Simulation summary

Q: What does LDA (VWN) give for Pb2FeNbO6 (P4/mmm)?
A: The net moment is 0.3 μB per atom.

Q: What does GGA-PBEsol give for HfZrTi2Cr8 (P3m1) (on the lattice of HfZrTi2W8) (remark: doubtful)?
A: The net moment is 0.0 μB per atom.

Task: estimate the LDA result for NiSO4 (Cmcm).
Answer: net moment 0.3 μB per atom

Q: What does r²SCAN give for MnIn2O4 (Fd-3m) (+1.5% biaxial strain in the (001) plane)?
A: The net moment is 0.0 μB per atom.

Task: estimate the LDA result for InGaCuO4 (R3m).
Answer: net moment 0.1 μB per atom

Task: estimate the r²SCAN result for La3MnPbO8 (Cmcm).
Answer: net moment 0.2 μB per atom

Task: estimate the GGA-PBEsol result for Rh3O4 (Fd-3m).
Answer: net moment 0.0 μB per atom

Q: What does GGA-PBEsol give for Fe2CoPt3Ni2 (Pmm2) (+0.5% biaxial strain in the (001) plane) (remark: doubtful)?
A: The net moment is 1.3 μB per atom.

Q: What does rSCAN give for Heusler Ni2MnSn (Fm-3m) (-0.8% biaxial strain in the (111) plane)?
A: The net moment is 1.1 μB per atom.
Experiment gives unstrained Ni2MnSn (L21, Fm-3m) a saturation moment per atom of 1.01 μB.

Task: estimate the GGA-PBEsol result for Fe4RhCo3 (P4/mmm) (at 9 GPa).
Answer: net moment 2.2 μB per atom

Q: What does PBE+U give for FeAlBO4 (Pnma)?
A: The net moment is 0.0 μB per atom.

Task: estimate the WC result for BiRuSc2O6 (R3) (at 5 GPa).
Answer: net moment 0.1 μB per atom

Task: estimate the GGA-PBEsol result for SrVBi2 (I4/mmm).
Answer: net moment 0.7 μB per atom

Task: estimate the r²SCAN result for MnNiMo2O8 (C2/m).
Answer: net moment 0.6 μB per atom

Q: What does GGA-PBEsol give for RuFe2Co (P4/mmm)?
A: The net moment is 1.8 μB per atom.

Task: estimate the GGA-PBEsol result for Ce2MnN2Cl2 (I4/mmm) (remark: doubtful).
Answer: net moment 0.2 μB per atom

Task: estimate the LDA result for an atomically thin sheet of CrTe2 (remark: not the ground state).
Answer: net moment 0.8 μB per atom

Q: What does vdW-DF-cx give for TiFe2Co2Ni7 (P-4m2) (on the lattice of MnFe2Co2Ni7)?
A: The net moment is 0.9 μB per atom.

Q: What does r²SCAN give for Na8Fe5O10 (Cm)?
A: The net moment is 0.8 μB per atom.

Task: estimate the GGA-PBEsol result for MnFePd3Ni3 (P-4m2) (-1% biaxial strain in the (001) plane).
Answer: net moment 1.2 μB per atom

Q: What does LAK give for FePt2Mn (Pmmm) (-3% uniaxial strain along [010])?
A: The net moment is 0.0 μB per atom.

Q: What does GGA-PBEsol give for MnNiP (P-62m) (+0.8% biaxial strain in the (11-20) plane)?
A: The net moment is 0.7 μB per atom.

Q: What does GGA-PBE give for MnNiO2 (Fd-3m) (remark: not the ground state; doubtful)?
A: The net moment is 1.2 μB per atom.

Q: What does revPBE give for CdTiH3F3 (Pmmm)?
A: The net moment is 0.0 μB per atom.

Q: What does LDA (VWN) give for FeCoNi2 (R-3m) (-1.5% biaxial strain in the (0001) plane, other dimensions held)?
A: The net moment is 1.3 μB per atom.

Q: What does r²SCAN give for Ta4Co6RhCu (Cm)?
A: The net moment is 0.7 μB per atom.

Q: What does AM05 give for MgCu2O3 (Cmc2_1)?
A: The net moment is 0.0 μB per atom.

Q: What does GGA-PBE give for MnPd2 (Pnma)?
A: The net moment is 0.0 μB per atom.

Task: estimate the rev-vdW-DF2 result for CuCl2 (Pnnm) (-3% biaxial strain in the (010) plane, other dimensions held).
Answer: net moment 0.3 μB per atom

Q: What does GGA-PBE give for HfVO4 (Cmmm) (+0.75% uniaxial strain along [001])?
A: The net moment is 0.2 μB per atom.

Q: What does LDA give for an atomically thin sheet of W2VS5Se?
A: The net moment is 0.0 μB per atom.

Task: estimate the LDA result for Mn2Fe3Ni7 (Fmmm).
Answer: net moment 1.4 μB per atom